First-principles data

We ran r2SCAN on a Ga atom (neighbours O at 1.83, 1.83, 1.84 and 1.85 Å; nearest metal Ga at 2.79 Å; 3.03 Å from the defect) at interstitial H (charge +1; as a hydroxyl; nearest metals Ga at 2.4 Å, Ga at 2.5 Å, Ga at 2.9 Å, Ga at 3.0 Å and Ga at 3.0 Å) in amorphous Ga-Zn oxide (Ga:Zn = 5:1) (remark: not checked against measurements; a learned potential made the glass; without the cell's charged background, about 0.2 eV higher per unit of positive charge; with the core hole its sign may differ) and found that its initial-state Ga 1s core-level shift (CLS) from the mean Ga binding energy in the defect-free film is 0.18 eV and its initial-state ΔBE(Ga 1s) vs. the same atom without the defect is 0.45 eV.